Computed values

Formula & Space group & Case & Method & Calculated E_gap [eV] & observed \\
\hline
InAl3As2P2 & C2 & - & PBE+D3 & 1.60 & - \\
Cd4SSeTe2 & Pm & -3% biaxial strain in the (001) plane & r2SCAN & 0.51 & - \\
BiSbTe3 & - & sheet & HSE06 & 1.18 & - \\
Ga3AlAs4 & P3m1 & - & PBE0 & 2.02 & Ga0.75Al0.25As (alloy, F-43m): band gap 1.81 eV (film, 300 K, direct, reflectivity) \\
Ti2Si3C5 & P3m1 & P = 5 GPa & PBEsol & 1.13 & - \\
GeSi2O6 & C222 & - & LDA & 4.32 & - \\
Zr3TiO8 & Amm2 & - & HSE06+D3(BJ)-ATM & 4.35 & - \\
15R-zinc sulfide & - & - & optB88-vdW & 2.15 & ZnS (sphalerite, F-43m): band gap 3.6 eV \\